DFT results

hexagonal zirconium molybdenum boride Zr$_{2}$MoB$_{6}$ (P6/mmm), neutral missing zirconium atom, 27-atom host supercell, chemical potentials taken from the elemental phases; optB86b-vdW (remark: doubtful: it includes the strain energy of another functional's geometry); formation energy: 3.75 eV